Simulation summary

optPBE-vdW run on orthorhombic SnSiGe2 [Pmc21, No. 26], neutral germanium-on-silicon antisite, supercell size: 32 atoms, reference: pure elements (remark: doubtful: it includes the strain energy of another functional's geometry) finished: defect formation energy = -0.01 eV
MGGAC run on Sc3Ru2NiSn3, (10-10)-oriented film, about 13 Å thick, orientation given in the ordered crystal's axes, with hafnium in place of the outermost scandium finished: work function Φ = 4.31 eV
r²SCAN run on monoclinic YSc3Al4O12 [Pm, No. 6] finished: aggregate shear-wave velocity VS = 5.293 km s⁻¹, Debye temperature derived from elastic moduli = 826.2 K
HSE run on triclinic Pb8S4Se3Te [P-1, No. 2], neutral tellurium-on-lead antisite (site 1 of 4), supercell size: 32 atoms, reference: pure elements finished: defect formation energy = 2.10 eV
r²SCAN run on orthorhombic Sc3Mn2PdGe3(010) surface [Amm2, No. 38], slab thickness = 22.5 Å (remark: not the ground state) finished: magnetic moment per atom = 0.88 Bohr magnetons per atom
HSE run on tetragonal NiAu4Zn3 [P4/mmm, No. 123] finished: density of electronic states g(E) within roughly 0.4 eV on either side of the Fermi level = 0.278 states/eV per atom
PET-OMat-S (machine-learned potential) run on tetragonal Sc3HfCu2(110) surface [P4/mmm, No. 123], slab thickness = 6.8 Å finished: surface energy σ = 1.22 J/m^2
GGA-PBEsol run on USbTe [P4/nmm], (100) surface, 4.2 Å film finished: mean nearest-neighbor separation = 2.991 angstrom, slab thickness d between the centres of the outermost atoms = 3.742 angstrom, closest atom–atom distance = 2.939 angstrom